Computed values

| crystal | space group | system | functional | E_f [eV atom⁻¹] |
|---|---|---|---|---|
| ordered In₀.₇₅Ga₀.₂₅Te₀.₅Se₀.₅ | Pm | ultrathin sheet, number of layers: 1 | r2SCAN+D3(BJ) | -0.47 |